formula & space group & method & shear modulus G [GPa] & Young's modulus [GPa] & measured \\
\hline
La$_3$InO$_6$ & Cmc2$_1$ & r2SCAN+rVV10 & 46 & 122 & - \\
CuHg$_2$AlTe$_4$ & Pmn2$_1$ & r2SCAN+rVV10 & 18 & 49 & - \\
CrIn$_{15}$Sb$_8$P$_8$ & C2 & r2SCAN+rVV10 & 24 & 62 & - \\
CaZrPd$_2$ & P4/mmm & r2SCAN & 33 & 87 & - \\
YSiO & P4/nmm & PBEsol & 49 & 126 & - \\
Sr$_3$GdAl$_8$ & R3m & r2SCAN+rVV10 & 46 & 110 & - \\
Au5Sn7 & C2/m & r2SCAN+rVV10 & 15 & 42 & - \\
Ag$_7$CoCr$_8$Zr$_8$S$_{32}$ & Fmm2 & r2SCAN & 27 & 74 & - \\
Pd$_{17}$Se$_{15}$ & Pm$\bar{3}$m & r2SCAN & 34 & 93 & - \\
Ti2TaO6 & C2/m & r2SCAN+U & 137 & 347 & - \\
MgTa3Os4 & I4/mmm & r2SCAN & 141 & 361 & - \\
Fe$_7$Ti$_3$O$_{15}$ & Cc & r2SCAN+U & 78 & 206 & - \\
SnVO$_4$ & P$\bar{1}$ & r2SCAN+U & 100 & 258 & - \\
LiMg & Imma & r2SCAN+rVV10 & 17 & 41 & - \\
Co2AlO4 & Imma & r2SCAN & 94 & 246 & - \\
ZnV$_2$O$_6$ & Pbcn & r2SCAN & 61 & 163 & - \\
Ta$_2$Te & P2$_1$/m & r2SCAN & 51 & 134 & - \\
tetragonal AgInGeS₄ & I4̄ & r2SCAN+rVV10 & 20 & 50 & - \\
W23OsRh48 & Pm & r2SCAN & 150 & 387 & - \\
Li$_6$Si & R$\bar{3}$m & r2SCAN & 16 & 39 & - \\
AlB2-type NbB$_2$ & - & r2SCAN+rVV10 & 215 & 521 & Young's modulus = 630 GPa \\
ordered Ta$_{0.25}$Nb$_{0.75}$C & Cmmm & PBEsol & 221 & 542 & - \\
Ba2Sr2As2O & I4/mmm & r2SCAN+rVV10 & 31 & 77 & - \\
rock-salt HfN & Fm-3m & PBEsol & 167 & 419 & shear modulus = 202 GPa (cubic), Young's modulus = 498 GPa (rock salt, orientation average from single-crystal elastic constants) \\
HgAu2GeTe2Se2 & C2 & r2SCAN+rVV10 & 11 & 29 & - \\
TiSnO4 & P-421m & r2SCAN+rVV10 & 106 & 276 & - \\
LaPdSb & P6$_3$/mmc & r2SCAN & 33 & 88 & - \\
NiGe8As7Te20 & Cm & r2SCAN+rVV10 & 19 & 49 & - \\
WFe$_3$Ni$_{12}$ & P4/mmm & r2SCAN & 105 & 272 & - \\
Y$_4$PtTe & Pnma & r2SCAN & 32 & 81 & - \\
Mg$_{17}$AgAl$_{11}$ & Cm & r2SCAN & 27 & 70 & - \\
Mg18Zn8WO27 & R-3m & r2SCAN & 94 & 238 & - \\